DFT results

## monoclinic Al1 As6 Ga1 In4 in Cm, no. 8
PBEsol results
bulk modulus B<sub>0</sub>: 59 GPa

## monoclinic Ge5 Si7 in Cm, no. 8
LDA results
bulk modulus B<sub>0</sub>: 88 GPa

## triclinic ordered Si<sub>0.5</sub>Ge<sub>1.5</sub>N<sub>2</sub>O in P1, no. 1
SevenNet-0 (machine-learned potential) results
bulk modulus B<sub>0</sub>: 84 GPa

## In2Ga2P3As in Amm2
PBEsol results
bulk modulus B<sub>0</sub>: 71 GPa